First-principles data

- ZnO(10-10) covered by TiTe: r2SCAN with HSE06 band edges (remark: this method failed its lab check) Schottky barrier Φ_n -0.43 eV, Schottky barrier Φ_p 2.93 eV
- C15 YNi2(110)/tetragonal Cu2ZnGeSe4(101) stack: r2SCAN+rVV10 with HSE06 band edges (remark: this method failed a lab check: a barrier's change between two metals on one substrate) Schottky barrier Φ_n 0.05 eV, Schottky barrier Φ_p 0.74 eV
- YGa2 on AlGaN2(000-1): r2SCAN with HSE06 band edges (remark: this method failed its lab check) Schottky barrier Φ_n 1.63 eV, Schottky barrier Φ_p 2.55 eV
- tetragonal Nb3Si2(111)/orthorhombic CuSbS2(100) stack: r2SCAN+rVV10 with HSE06 band edges (remark: this method failed a lab check: a barrier's change between two metals on one substrate) Schottky barrier Φ_n 1.02 eV, Schottky barrier Φ_p 0.62 eV
- YF3(111) with an Ag(111) overlayer: r2SCAN+rVV10 with HSE06 band edges Schottky barrier Φ_n 4.14 eV
- R-3m SrSn2As2(0001) on I-42m Cu2WS4(001): r2SCAN+rVV10 with HSE06 band edges (remark: this method failed a lab check: a barrier's change between two metals on one substrate) Schottky barrier Φ_n 0.25 eV, Schottky barrier Φ_p 2.06 eV
- amorphous Al2Si2O7/GaN heterojunction: r2SCAN with hybrid band edges (remark: a learned potential made the glass; this method failed a lab check: barrier for electrons) conduction-band offset ΔE_c (Al2Si2O7 relative to GaN) 3.718 eV
- LaPO4(010) with a Cu(111) overlayer: r2SCAN+rVV10 with HSE06 band edges Schottky barrier Φ_n 3.62 eV
- GaN(10-10) covered by LuSi: r2SCAN with HSE06 band edges (remark: this method failed its lab check) Schottky barrier Φ_n 0.73 eV, Schottky barrier Φ_p 2.42 eV
- c-BN(110) covered by Ti5Si3: r2SCAN with HSE06 band edges (remark: this method failed its lab check) Schottky barrier Φ_n 3.12 eV, Schottky barrier Φ_p 2.66 eV
- Sn-terminated SrSnO3(010) with a Rh(111) overlayer: r2SCAN+rVV10 with HSE06 band edges Schottky barrier Φ_n 1.19 eV
- Y3Si5 on InP(001): r2SCAN with HSE06 band edges (remark: this method failed a lab check: a barrier's change between two contacts on one III–V crystal; this method failed a lab check: a barrier's change between two nitrides or other such compounds on Si or Ge) Schottky barrier Φ_n 0.19 eV, Schottky barrier Φ_p 1.15 eV